Calculations on Zn₃Ni₃Si in R-3m, No. 166 with GGA-PBEsol yield a lowest optical phonon at the zone centre (negative if imaginary) of 72.13 cm⁻¹, a resistivity from phonons at 300 K (in the basal plane) of 20.36 μΩ cm, a resistivity from phonons at 300 K (along c) of 17.04 μΩ cm, an electron-phonon coupling constant λ of 0.431 and an electrons' mean free path at 300 K of 5.532 nm. With r²SCAN, we obtain for Al₂Pd₃ in I4/mmm, No. 139 an energy of formation of -0.9 eV/atom.